Computed values

Q: What does r²SCAN on r²SCAN+rVV10 geometries give for a free-standing ZrO₂ slab (parent phase: polar orthorhombic Pca21, orientation: (100), cation layers: 6) (polar axis c, 1×2 cell, bare, 1 Al for Zr and 1 F for O per 51 Å² cell, dopants in the outermost cation layer) (remark: not checked against measurements; the doped film is only metastable)?
A: The solution energy (taking up corundum and HF and giving off monoclinic ZrO2 and H2O) is -1.530 eV per Al and the change on doping in the vacuum-level step (face near the dopants minus far face) is 0.79 eV.

Task: estimate the PBEsol on r²SCAN+rVV10 geometries result for a freestanding HfO₂ membrane with (101) faces and 6 cation layers, derived from the tetragonal P42/nmc polymorph (indexed on a 3.6 × 3.6 × 5.2 Å cell, with 2 H2O taken up on each face, doped with 1 Al for Hf and 1 interstitial H per 45 Å² cell, dopants in the outermost cation layer at the face with the lower vacuum level before doping) (remark: not checked against measurements; the doped film is only metastable).
Answer: solution energy (taking up corundum and H2O and giving off monoclinic HfO2) -0.371 eV per Al